Q: What does HSE06-D3(BJ)//r²SCAN+rVV10 give for the reaction MoO2Cl* → MoO2* + Cl* (further dissociation; following MoO2Cl2 → MoO2Cl* + Cl*; the grafted Mo is bonded to two O of the surface) on bare anatase TiO2 (101) slab (1.16 nm² simulation cell) (remark: not checked against measurements)?
A: The reaction energy ΔE is 0.13 eV and the E_rxn to the product, at the best site located is -0.24 eV.

Task: estimate the DFT-HSE06 result for the Rh_B defect in hexagonal boron nitride (each chemical potential set to the energy per atom of the pure element) (remark: a hybrid suits this metal reservoir poorly; not checked against measurements).
Answer: ΔH_f (E_F = E_VBM + E_g/2) 7.28 eV, most stable charge state with the Fermi level at midgap 0.00 e, formation energy E_f of the defect with charge +1 for a Fermi level at the top of the valence band 6.02 eV, formation energy E_f of the defect with charge 0 for a Fermi level at the top of the valence band 7.28 eV, formation energy E_f of the defect with charge -1 for a Fermi level at the top of the valence band 11.03 eV and formation energy E_f of the defect with charge -2 for a Fermi level at the top of the valence band 15.77 eV